Calculated properties

| compound | symmetry | system | method | result |
|---|---|---|---|---|
| Zn4S3Te | Cm | at 4 GPa | DFT-PBE | lattice constant a 14.48 Å; lattice constant b 3.908 Å; lattice constant c 6.734 Å; density 4.773 g/cm³; mean distance to the nearest neighbour 2.358 Å |
| Ce₄AuPdCu₂ | No. 47 | under an applied pressure of 3 GPa | DFT-PBE | lattice constant a 4.155 Å; lattice constant b 6.316 Å; lattice constant c 6.293 Å; density 9.964 g/cm³; mean distance to the nearest neighbour 2.934 Å; shortest distance from Pd to its first shell of neighbours 3.085 Å |